Within r²SCAN+rVV10, the reaction Be (adatom) + Ga (top layer) → Be (top layer) + Ga (adatom) (an adatom's exchange into the top layer) on clean GaSb(110) (1.58 nm² cell) is found to have a ZPE correction to E_a of -0.01 eV and a ΔE_ZPE of the reaction of 0.00 eV.

a near-interface O dangling-bond defect (O bonded to two Al) with additional H in a-Al2O3/monolayer MoS2 (within non-crystalline Al2O3, 1.7 Å from interface no. 1) was studied in r²SCAN+rVV10 (remark: one site in one model; a lower structure may be missing; not checked against measurements), where its binding energy (positive if bound) relative to interstitial H 6.5 Å into the amorphous Al2O3 (Fermi level at the VBM of monolayer MoS2) equals 1.47 eV, its binding energy (positive if bound) relative to interstitial H 6.5 Å into the amorphous Al2O3 (Fermi level at mid-gap of monolayer MoS2) equals 1.47 eV and its binding energy (positive if bound) relative to interstitial H 6.5 Å into the amorphous Al2O3 (Fermi level at the CBM of monolayer MoS2) equals 1.47 eV.

Within r2SCAN, an O atom (neighbours Ga at 1.76 Å (which has 4 O), Ga at 1.79 Å (4 O)) in InGaZnO4 in a low-density amorphous state at 5.53 g/cm³ (sample 5, generated by quenching, no defect introduced) (remark: not checked against measurements; a learned potential made the glass) is found to have an initial-state O 1s core-level binding energy shift relative to the O average in the defect-free film of -0.94 eV.

MoOCl4 adsorbed on a full inhibitor layer of (dimethylamino)trimethylsilane (bound by SiMe3(NMe2) + H* → SiC3H9* + C2H7N; 2.7 per nm²) on amorphous Al2O3 with 7.2×10¹⁴ OH/cm² (supercell area 1.11 nm², p_gas = 10 Pa) was studied in transition-state theory on HSE06-D3(BJ)//r²SCAN+rVV10 (remark: not checked against measurements; one patch of a glass that a learned potential made; the slab has a lower form; with estimated vibrations), where its log10 of the equilibrium fractional coverage by the intact molecule at 400 °C, ignoring reactions equals -7.1.

Dimethylbis(methylcyclopentadienyl)hafnium adsorbed on a full inhibitor layer of acetic acid (bound by AcOH + OH* → C2H3O2* + H2O; 3.4 per nm²) on amorphous SiO2 with 4.1×10¹⁴ OH/cm² (supercell area 1.45 nm², p_gas = 10 Pa) was studied in transition-state theory on optB88-vdW//r²SCAN+rVV10 (remark: not checked against measurements; one patch of a glass that a learned potential made; the slab has a lower form; with estimated vibrations), where its log10 of the equilibrium fractional coverage by the intact molecule at 250 °C, ignoring reactions equals -4.5.

the acid dissociation [Pb(C3H4N2)(H2O)4]²⁺ ⇌ [Pb(C3H4N2)(OH)(H2O)2]⁺ + H2O + H⁺ in water (ligand, in any protonation state: pyrazole) was studied in ωB97M-V/C-PCM//B3LYP-D4 with no outer waters and a literature proton hydration energy (remark: the same calculation in ωB97M-V/SMD missed its lab check), where its pKa (25 °C) equals -0.6.

Within r²SCAN+rVV10, Co_3/(2×2)-O/Ru(0001) (θ_O = 0.25 ML, O at hcp sites) (lowest-energy non-flat-lying structure) (remark: the slab's magnetism may be an artefact) is found to have a shortest Co-Co distance in the cluster of 2.26 angstrom, a shortest interatomic distance to O in the surface of 1.97 angstrom, a net Bader charge of the cluster of 0.76 e, a net Hirshfeld spin moment of the cluster of 6.5 Bohr magnetons and a cluster/support interaction energy with the isolated cluster kept at its adsorbed geometry (positive for attraction) of 5.90 eV.

Ar_i in o-HfO2 (Pca21, orthorhombic) was studied in DD-RSH-CAM (remark: the carriers may be the host's own; a lower state may be missing; a further charge may be stable; this method missed its lab check), where its lowest value of q among the stable charge states equals -2 e.